DFT results

Within DFT (r2SCAN), Ca5MgAu6 in Immm is found to have a mean Bader basin volume V$_{Bader}$ of Ca of 13.6 Å3, a mean Bader basin volume V$_{Bader}$ of Mg of 6.6 Å3 and a mean Bader basin volume V$_{Bader}$ of Au of 32.6 Å3.
Within DFT (r2SCAN), trigonal HgSnTeO$_6$ in P-31c is found to have an ab-plane hole mass of 1.6 m_e and a c-axis hole effective mass of 1.1 m_e.
Within r²SCAN+rVV10 shifted to the HSE06 gap, orthorhombic LiHgSBr in Pmma is found to have a refractive index extrapolated to infinite wavelength of 2.07, a high-frequency relative permittivity of 4.28, a n at 589 nm of 2.14, a long-wavelength birefringence of 0.235, a birefringence Δn at 589 nm of 0.266 and an Abbe number of 20.
Within r²SCAN+rVV10, BiAuS2 in P1 is found to have a ΔE$_f$ of -0.21 eV/atom.
Within DFT (r2SCAN), orthorhombic Y$_5$ScAl$_6$ in Immm is found to have an absorption cross section per particle volume (C$_{abs}$/V) for a small sphere immersed in water, 400 to 700 nm of 12 μm²/μm³ and an absorption cross section per particle volume (C$_{abs}$/V) for a small sphere immersed in water, 700 to 1350 nm of 3.0 μm²/μm³.
Ba2YInTe5 in Cmc21 was studied in r²SCAN+rVV10, where its mean Bader effective charge Q$_B$ of Ba equals 1.42 e, its mean Bader effective charge Q$_B$ of Y equals 1.87 e, its mean Bader effective charge Q$_B$ of In equals 0.79 e and its mean Bader effective charge Q$_B$ of Te equals -1.10 e.
Ni3AgN in Pm-3m was studied in DFT (r2SCAN), where its shear modulus μ equals 75.4 GPa, its E equals 202 GPa, its lateral contraction ratio ν equals 0.34, its density equals 9.07 g cm⁻³, its hydrostatic bulk modulus equals 207 GPa and its universal anisotropy index A^U equals 0.12.
Within r²SCAN+rVV10, monoclinic C$_{15}$H$_{10}$BrHgI$_2$N$_3$O in P2$_1$/m is found to have a nearest-neighbour bond length d(Hg–N) of 2.52 angstrom and a nearest-neighbour bond length d(Hg–I) of 2.63 angstrom.
Within r²SCAN+rVV10, trigonal NaLiHfCl$_6$ in P-31c is found to have a mean Bader effective charge Q$_B$ of Na of 0.89 e, a mean Bader effective charge Q$_B$ of Li of 0.91 e, a mean Bader effective charge Q$_B$ of Hf of 2.51 e and a mean Bader effective charge Q$_B$ of Cl of -0.72 e.
Within DFT (r2SCAN), iodide sodalite (Na$_4$Al$_3$Si$_3$O$_{12}$I) is found to have a C11 of 93.3 GPa, a C12 of 44.7 GPa and a C44 of 36.0 GPa.
Within r²SCAN+rVV10 shifted to the HSE06 gap, triclinic C$_{24}$H$_{38}$N$_4$NiO$_4$P$_2$S$_4$ in P-1 is found to have an index of refraction at 41° to the a-axis for a wavelength of 589 nm of 1.64, a n (λ = 589 nm, E at 24° to b) of 1.77 and a refractive index at 48° from [001] at a wavelength of 589 nm of 2.05.
orthorhombic Cu$_4$SBr$_3$ in Pmn2$_1$ was studied in DFT (r2SCAN), where its mean Bader basin volume V$_{Bader}$ of Cu equals 14.9 Å3, its mean Bader basin volume V$_{Bader}$ of S equals 23.8 Å3 and its mean Bader basin volume V$_{Bader}$ of Br equals 29.3 Å3.
Within DFT (r2SCAN), hexagonal BaMn$_2$Al$_9$ in P6/mmm is found to have a volume per atom of 18.8 Å³ per atom.
Within DFT (r2SCAN), cubic Cs$_2$KRhF$_6$ in Fm-3m is found to have an occupation n_2p per F atom of 5.7 and a F 2p-band center vs. VBM (occupied states) of -3.91 eV.
Within DFT (r2SCAN), tetragonal CrSb$_2$O$_2$Se$_3$ in I4/mmm is found to have a total magnetic moment per atom of 0.00 Bohr magnetons per atom.
Within DFT (r2SCAN), tetragonal V$_2$CoRh in P4/mmm is found to have a shear modulus μ of 81.1 GPa, an E of 217 GPa, a lateral contraction ratio ν of 0.34, a density of 8.70 g cm⁻³, a hydrostatic bulk modulus of 220 GPa and a universal anisotropy index A^U of 0.99.
Within DFT (r2SCAN), hexagonal MnFeGa in P6$_3$/mmc is found to have a volume per atom of 13.2 Å³ per atom.
trigonal HfNb$_2$Te$_4$Se$_2$ in P3m1 was studied in r²SCAN+rVV10, where its J$_s$ equals 0.085 T and its spin polarization at E$_F$ equals -8 %.
rhombohedral CsCd$_4$As$_3$ in R-3m was studied in r²SCAN+rVV10, where its imaginary part of the interband dielectric function at 3 eV equals 17 and its imaginary part of the interband dielectric function at 5 eV equals 7.7.
monoclinic Ni$_2$Pd$_5$ in C2/c was studied in DFT (r2SCAN), where its Fermi-level density of states equals 0.85 per eV per atom.
rock-salt RbCl was studied in r²SCAN+rVV10, where its shear modulus μ equals 8.7 GPa, its E equals 22.6 GPa, its lateral contraction ratio ν equals 0.30, its density equals 2.86 g cm⁻³, its hydrostatic bulk modulus equals 18.6 GPa and its universal anisotropy index A^U equals 3.7. In the lab, RbCl (Fm-3m) shows a shear modulus of 7.75 GPa (rock salt, 298 K, Hill average of single-crystal elastic constants, ultrasonic pulse), a Young's modulus of 21 GPa (cubic, polycrystal, 293 K), a Poisson's ratio of 0.295 (rock salt, 298 K, Hill average of single-crystal elastic constants, ultrasonic pulse), a density of 2800 kg/m³ (cubic, 298 K) and a bulk modulus of 15.58 GPa (298 K, isothermal).
Within DFT (r2SCAN), orthorhombic CsTl$_2$AsO$_4$ in Imm2 is found to have a conduction-band density-of-states effective mass of 0.49 m_e, an effective density of states in the conduction band at room temperature of 8.7e+18 per cm³, an energy separation to the next conduction band of 1.54 eV, a hole effective mass of 1.3 m_e, a m$_{dh}$* of 2.5 m_e and a valence-band effective DOS at room temperature of 1e+20 per cm³.
Within DFT (r2SCAN), triclinic Cd$_2$(HF$_2$)(PF$_6$)F$_2$ in P-1 is found to have a hole mass 5° off [1−10] of 2.9 m_e and a hole mass 14° off [110] of 13 m_e.
Within DFT (r2SCAN), tetragonal SrCo$_2$Zn$_9$ in I4$_1$/amd is found to have a ΔE$_f$ of -0.13 eV/atom.